First-principles data

- Co [R-3m, #166], (0001) face, 14.7 Å thick layer: MEAM (force field) surface energy γ 1.74 J m⁻² [measured: Co (Fm-3m): mean surface energy = 2.282 J/m² (high temperature, near melting point)]
- Cr8Ru [I4/mmm]: PBEsol density of states within about 0.4 eV of the Fermi energy 0.979 states/eV per atom
- WMoCrC3 [P3m1, #156], (11-20) face, 7.1 Å thick layer: HSE06 density of states within about 0.2 eV of the Fermi energy 0.305 states/eV per atom
- Y5Rh2Pd [Fmmm, #69], Rh_i^{×}, 32-atom cell, chemical potentials of the pure elements: PBEsol (remark: doubtful: it relaxed to a cell whose proportions differ from the given one's by over 8%) energy of formation -0.33 eV
- NaBa2O6I [I4/mmm], S substituting for O, 1 in 18: SevenNet-l3i5+D3(BJ) (machine-learned potential) substitution energy 2.67 eV
- Ba3Fe2PbO9 [P-3m1, #164]: BLYP (remark: doubtful: it includes the strain energy of another functional's geometry) formation enthalpy -1.84 eV per atom
- Ti2Si2MoC5 [R3m]: r2SCAN density of states within about 0.4 eV of the Fermi energy 0.323 states/eV per atom
- Ag2H2F5 [Immm, #71], (010) face, 7.2 Å thick layer: r2SCAN film thickness t from the outermost nuclear positions 5.435 Å, minimum interatomic distance 0.971 Å
- YSc7N8 [Fm-3m, #225]: HSE06 theoretical largest energy gap near the Fermi level 0.895 eV, theoretical occupied-unoccupied gap 0.895 eV
- LaAu9Zn3 [P-1, #2], Zn_Au^{×} (12-fold site), 26-atom cell, chemical potentials of the pure elements: PET-OMAD-S (machine-learned potential) energy of formation -0.13 eV
- RbNbCl6 [R-3, #148], (11-20) face, 14.1 Å thick layer: PET-OMAD-S (machine-learned potential) surface energy γ 0.03 J m⁻²
- SnSi5 [P3m1, #156], Vac_Sn^{×} (site 2 of 2), in the tin-rich limit, using a cell of 36 atoms: LDA (remark: doubtful: it includes the strain energy of another functional's geometry) energy of formation 0.91 eV
- AlGaS2I2 [Pc, #7]: PET-OMat-S+D3(BJ) (machine-learned potential) bulk elastic modulus 19 GPa
- Zr2Pd3NiAl2 [P3m1, #156]: r2SCAN cell parameter a 4.232 Å, unit-cell edge length c 8.490 Å
- Ag4TeO5 [I4/m, #87], (100) face, 12.4 Å thick layer: SevenNet-0 (machine-learned potential) surface energy γ 0.61 J m⁻²
- CdS [P42/mnm, #136], (110) face, 17.5 Å thick layer: N12-SX electron affinity (EA) 4.68 eV [measured: CdS (P63mc): electron affinity = 4.5 eV (approximate value)]
- LuFe4Ge2 [P42/mnm, #136], (100) face, 7.0 Å thick layer: PBEsol magnetic moment 0.66 Bohr magnetons per atom
- La4YAu5 [P4/mmm, #123], (110) face, 10.4 Å thick layer: HSE06 electron work function 2.98 eV
- SrIn2SnO6 [R-3, #148], (11-20) face, 5.5 Å thick layer: HISS+SOC (remark: doubtful: it includes the strain energy of another functional's geometry) surface energy γ 1.04 J m⁻²
- Zn4In4PO9 [Cm], far pair: r2SCAN+D3(BJ)-ATM total magnetic moment per cell 2 μ_B, largest single-site spin moment (m_max) 0.404 μ_B
- Sc3Cu2Ga9 [Immm, #71], Vac_Cu^{×}, 42-atom cell, chemical potentials of the pure elements: HSE06 (remark: doubtful: it includes the strain energy of another functional's geometry) energy of formation 0.48 eV
- MgZrRhZn [F-43m], neutral Zn vacancy, 32-atom cell, from the pure elements: PBEsol energy of formation 0.95 eV
- ZrV5Ir2 [P-4m2]: PET-MAD-S 1.6 (machine-learned potential) volume per atom 14.6 Å³ per atom
- YMn2GeSi [I4mm, #107], (100) face, 3.9 Å thick layer: PBEsol electron work function 4.32 eV
- EuCuGa3 [I4mm, #107], (100) face, 8.4 Å thick layer: HISS (remark: not the ground state) largest single-site spin moment (m_max) 7.012 μ_B
- TiTaNi2Al2Si2 [Pmm2]: PBEsol+DMFT maximum dynamically screened moment of a d shell in the paramagnetic state 0.254 μ_B, max. instantaneous d moment 1.650 μ_B, quasiparticle mass renormalization 1.251
- InGa6P3Sb4 [Cm, #8], Vac_P^{×} (site 1 of 3), 42-atom cell, chemical potentials of the pure elements: optPBE-vdW (remark: doubtful: it includes the strain energy of another functional's geometry) energy of formation 2.25 eV
- YTi2S4I [P4/mmm, #123], (101) face, 4.1 Å thick layer: PBEsol theoretical VBM–CBM gap 0.00 eV
- MnNi5Zn6 [Immm, #71]: PBEsol volume per atom 11.7 Å³ per atom
- VCl3 [R-3, #148]: vdW-DF2 (remark: doubtful: it includes the strain energy of another functional's geometry) formation enthalpy -1.63 eV per atom [measured: formation enthalpy = -134 kcal/mol (BiI3 type, 298 K)]
- Ti4NiAgAl6 [Imm2, #44]: LDA density of states within about 0.4 eV of the Fermi energy 0.703 states/eV per atom
- TiCoAl2 [R3m]: PBEsol volume per atom 14.5 Å³ per atom